DFT results

[r2SCAN] amorphous InGaZnO4, O atom (bonded to 2 In, 1 Ga and 1 Zn; 2.47 Å from the defect) at interstitial H (charge -1; as H on metal; nearest metals Ga at 1.8 Å, In at 2.0 Å, Ga at 2.9 Å, In at 2.9 Å and In at 3.0 Å) (remark: such values missed their lab check; a learned potential made the glass; usually not the lowest form at this charge): nuclear quadrupole coupling constant C_Q of ¹⁷O = -3.33 MHz, asymmetry parameter η of the electric field gradient tensor = 0.34